DFT results

WGeAs(010) surface (C2/m), 6.5 Å film by HSE06 => calculated band gap 0.00 eV
FrAgS (Cmcm) by DD-PBE0 => calculated band gap 3.24 eV
BaFeN3(010) surface (C2/m), 4.4 Å film by WC => calculated band gap 0.00 eV
Ti5Ru6As(001) surface (Immm), 6.4 Å film by r2SCAN => calculated band gap 0.00 eV
scheelite-type KTcO4(001) surface, 12.6 Å film by HSE06 => calculated band gap 4.78 eV
HfCo2P2 (P-3m1), (10-11) surface, 13.9 Å film by r²SCAN+rVV10 => calculated band gap 0.00 eV
Mn5B2Ge (I4/mcm) by r2SCAN => calculated band gap 0.00 eV
CuIn2AsTe2(100) surface (I-4m2), 6.5 Å film by HSE12 => calculated band gap 0.00 eV
orthorhombic-I HfO2(010) surface (Pbca), 5.0 Å film by GW (G0W0 from PBEsol) => calculated band gap 5.94 eV; vs expt.: bulk HfO2 (phase not stated): band gap 5.5 eV (approximate)
SrLaZn2Si2 (P-3m1), (11-20) surface, 10.5 Å film by HSE06 => calculated band gap 0.00 eV
Hf2ZrSnO8 (P-42m) by QSGW => calculated band gap 6.60 eV
W2Co2NiRh (C2) by HSE06 => calculated band gap 0.00 eV
beta-Co2As2O7 (C2/m), (110) surface, 9.9 Å film by HSE06 => calculated band gap 3.80 eV
CsRb2Ag3P2 (R-3m) by HSE06 => calculated band gap 2.07 eV
Pd8Zn2As (Immm) by PBEsol => calculated band gap 0.00 eV
Mg4ZnIn5(101) surface (P4/mmm), 12.6 Å film by HSE06 => calculated band gap 0.00 eV